First-principles data

zinc-blende GaAs in F-43m, Au on Ga's site, charge 0, spin 1, about C3v symmetry, nucleus: As with 3 Ga at 2.42 to 2.43 Å and 1 Au at 2.47 Å, 2.47 Å from the atom with the most spin
functional: PBEsol on HSE06 geometries
remark: the ground state is unsure; sensitive to the k-mesh; rough, as it's sensitive to the k-mesh
quadrupole coupling eQVzz/h of ⁷⁵As: -46.4 MHz